DFT results

Mg15SnTe8S8 in C2, monoclinic, spin polarization neglected
functional: HSEsol
mean atomic volume: 27.5 A^3/atom

UFe2SiC in Cmcm, orthorhombic
functional: r²SCAN
mean atomic volume: 13.6 A^3/atom

La3BiTe2 in Cmmm, orthorhombic
functional: r2SCAN+rVV10
mean atomic volume: 34.6 A^3/atom

Ba2Ni2Rh in P-3m1, trigonal
functional: r²SCAN
mean atomic volume: 29.5 A^3/atom